Calculated properties

SnMgF6(11-20) surface [R-3], slab thickness = 13.3 Å; HSE12; calculated smallest direct gap: 7.826 eV
MoZrSeTe3 [P3m1], neutral v_Zr defect, cell size N_atoms = 24; hybrid DFT (HSE06); density of states within about 0.4 eV of the Fermi level: 0.050 states/eV per atom
MgLa2CoC [P4/mmm]; HISS; density of states within about 0.4 eV of the Fermi level: 0.501 states/eV per atom
Zn6CoIr [Pmm2]; BEEF-vdW; density of states within about 0.4 eV of the Fermi level: 0.433 states/eV per atom
FeMn3Se4F4 [P3m1]; SevenNet-l3i5 (machine-learned potential) (remark: doubtful: it includes the strain energy of another functional's geometry); energy of mixing from MnSeF and FeSeF in the P3m1 structure: -4.340 meV/atom
La2Cu2P3 [P-1], neutral La vacancy (10-fold site), 28-atom cell; DFT (PBEsol); density of states within about 0.4 eV of the Fermi level: 0.437 states/eV per atom
Ni4MgCa2Sb3 [P-4m2], neutral Mg_i defect, 30-atom supercell, referenced to the pure elements; DFT (PBEsol); formation energy: 2.14 eV
ZrTeS4, neutral Te_Zr defect in a sheet, cell size N_atoms = 36; DFT (PBEsol); electron affinity: 4.76 eV
titanite-type CaGe2O5 [C2/c], Cd_Ca defect, 16.7% Cd doping; DD-r²SCANH; calculated widest gap near the Fermi level: 5.897 eV; calculated gap between filled and empty levels: 5.897 eV
TiHfGe4 [Amm2]; vdW-DF2; density of states within about 0.2 eV of the Fermi level: 0.319 states/eV per atom
V2O3(100) surface [C2/m], slab thickness = 5.0 Å; HSEsol (remark: doubtful: it includes the strain energy of another functional's geometry); surface energy: 1.02 J/m²
PtFr2Cl6 [Fm-3m], Br_Cl defect, 1/24 substitution; TASK; calculated widest gap near the Fermi level: 2.486 eV; calculated gap between filled and empty levels: 2.486 eV
AgPt4 [I4/m]; HISS+SOC; calculated band gap: 0.00 eV
ZrIn3 [I4/mmm], (100) surface, 10.6 Å film; WC; density of states within about 0.2 eV of the Fermi level: 0.756 states/eV per atom
Cd3BeO4 [Pmn21], Cu_Cd defect (site 2 of 2), 1/12 substitution; DFT (PBEsol); net spin moment of the cell: 1.022 μB; largest spin moment on one atom: 0.572 μB
BiCs2F6(111) surface [Fm-3m], slab thickness = 21.5 Å; DFT (r2SCAN) (remark: doubtful: the average over energy may be far from the value at the Fermi level itself, and can even change the other way); density of states within about 0.2 eV of the Fermi level: 0.548 states/eV per atom
Cu4PtSr [P-6m2]; DFT (PBEsol); density of states within about 0.4 eV of the Fermi level: 0.288 states/eV per atom
beta-WB [Cmcm]; DFT (r2SCAN); density of states within about 0.2 eV of the Fermi level: 0.374 states/eV per atom; mean Fermi velocity: 6.866 10⁵ m/s
C15b-type InCu4Yb, neutral v_Yb defect, 24-atom supercell, referenced to the pure elements; r²SCAN-L (remark: doubtful: it includes the strain energy of another functional's geometry); formation energy: 2.60 eV
Ga2Co2Sr(100) surface [P4/nmm], slab thickness = 4.2 Å; PBEsol+DMFT; largest lasting moment of a d shell in the paramagnet: 0.891 μB; largest instantaneous moment of a d shell: 1.557 μB; mass enhancement of the quasiparticles: 2.356
V [Im-3m]; DFT (r2SCAN); lattice constant a: 2.983 Å [experiment: a = 3.04 Å (bcc, 298 K)]
Al2SrTe4(101) surface [P4/nbm], slab thickness = 7.7 Å; DFT (r2SCAN); surface energy: 0.49 J/m²
AlTaTi, (10-10)-oriented film, ≈8-Å-thick layer; WC; calculated band gap: 0.00 eV
Ga4Se3Te3 [Cm]; WC; mean electron effective mass: 0.15 electron masses